Simulation summary

- SrCa<sub>2</sub>O<sub>3</sub> (Fddd): r²SCAN volume 15 Å3/atom
- LiBiNi<sub>30</sub>O<sub>32</sub> (P4/mmm): r2SCAN+U volume 9 Å3/atom
- α-PdSn<sub>2</sub>, (104) surface plane: r²SCAN E<sub>vac</sub> − E<sub>F</sub> 4.4 eV
- PtAg<sub>2</sub> (Immm): r2SCAN+rVV10 magnetic moment per atom 0.0 Bohr magnetons per atom
- CaPbMgWO<sub>6</sub> (Pc): HSE computed smallest valence-to-conduction band separation at the same k-point 3.76 eV
- CuIrO2 (R-3m): HSE computed band gap 2.5 eV
- Ni<sub>9</sub>MnO<sub>10</sub> (C2/m): r2SCAN+U modulus of rigidity (G) 103 GPa, Young's modulus of elasticity 264 GPa
- NaCu<sub>2</sub>Si<sub>2</sub> (I4/mmm), (102) surface plane: r²SCAN E<sub>vac</sub> − E<sub>F</sub> 3.7 eV
- Os<sub>3</sub>Ir (Pmmn): r²SCAN enthalpy of formation 0.0 eV/atom
- CuZnPS<sub>4</sub> (I-4): r²SCAN enthalpy of formation -0.5 eV/atom
- Co<sub>6</sub>GeSi (P-3m1): r²SCAN enthalpy of formation 0.0 eV/atom
- BaBeSiO<sub>2</sub>F<sub>4</sub> (P-1), (001) surface plane: r²SCAN surface formation energy 0.0 J/m2
- TiWFe4BeSi (I41md): r²SCAN enthalpy of formation -0.2 eV/atom
- La<sub>4</sub>Sb<sub>3</sub>Te (Pmmm): r2SCAN+rVV10 density 6.30 g/cc, energy above the convex hull of competing phases 1 meV/atom, cohesion energy 5.11 eV/atom, Fermi-level density of states 0.30 per eV per atom
- YSc<sub>3</sub>C<sub>3</sub> (P2<sub>1</sub>3): r2SCAN+rVV10 density 4.29 g/cc, cohesion energy 6.30 eV/atom
- TaVO5 (Pnma): G₀W₀@r2SCAN min. E<sub>g</sub>^dir (G0W0, r2SCAN start) 4.36 eV, offset of the smallest direct gap above the band gap in G0W0 starting from r2SCAN 0.09 eV
- niobium-tin (P4/mmm): r²SCAN magnetic moment per atom 0.0 Bohr magnetons per atom
- Ge<sub>23</sub>RuN<sub>32</sub> (P-43m): r2SCANh computed band gap 1.8 eV
- LiHg<sub>2</sub>InS<sub>4</sub> (I-4): r2SCAN+rVV10 shallow-donor binding energy in the hydrogenic effective-mass approximation 15.1 meV, donor Bohr radius 35.7 Å, effective static dielectric constant seen by a point charge 13.4
- RhPb<sub>2</sub> (I4/mcm), (100) surface plane, sites: 1: RPA, on RPBE's structures E<sub>ads</sub>(O) from the RPA 0.62 eV, OH adsorption energy (RPA) -0.02 eV, RPA relative adsorption energy E<sub>ad</sub>(O) − E<sub>ad</sub>(OH) 0.65 eV
- BeRh<sub>2</sub>O<sub>4</sub> (Pnma), (011) surface plane: r²SCAN (remark: may be polar) surface formation energy 2.0 J/m2
- Sn2Se3S (C2): HSE computed smallest valence-to-conduction band separation at the same k-point 2.15 eV
- sodium orthoantimonate (P2/c): r²SCAN B<sub>0</sub> 78 GPa
- BiMg<sub>2</sub>TaO<sub>6</sub> (R3): r²SCAN density 7.48 g/cc, energy above the convex hull of competing phases 75 meV/atom, cohesion energy 5.64 eV/atom